crystal & space group & system & method & remark & result & measured \\
\hline
ZrSiC2 & P63mc & - & PET-MAD-S 1.6+D3(BJ) (machine-learned potential) & without LO-TO splitting & highest Γ-point phonon frequency 874 cm-1 & - \\
NaAlSiO$_{4}$ & P6$_{3}$ & - & SevenNet-l3i5 (machine-learned potential) & - & formation energy -2.7 eV per atom & NaAlSiO4 (nepheline, P63): formation enthalpy -2088 kJ/mol (298 K) \\
MoCrS$_{4}$ & P$\bar{6}$m2 & - & PBE+D3(BJ) & - & computed band gap 0.2 eV & - \\
Gd$_{2}$Ag$_{2}$Pb & P4/mbm & - & PBE+U & - & total magnetic moment per atom 2.9 μB per atom & - \\
ordered Si$_{0.5}$Sn$_{0.5}$ & R3m & - & DFT (PBE) & - & density ρ 4.364 g/cm3; mean nearest-neighbour (NN) spacing 2.625 Å; unit cell dimension a 4.287 Å; lattice parameter c 52.65 Å; average Sn-site bond length (4 nearest neighbors) 2.628 Å & - \\
ordered VSe$_{0.5}$S$_{0.5}$ & P$\bar{6}$m2 & - & MACE-MPA-0 (machine-learned potential) & not the ground state; doubtful: it relaxed to a cell whose proportions differ from the given one's by over 8% & lowest ω$_{opt}$(Γ) (< 0 if imaginary) 158.1 cm-1 & - \\
YTiGe & P4/nmm & - & DFT (PBE) & - & computed band gap 0.0 eV & - \\
Pb$_{3}$ZrHf$_{2}$O$_{9}$ & P4/mmm & at 10 GPa & PET-MAD-S 1.6 (machine-learned potential) & - & volume 13 Å^3/atom & - \\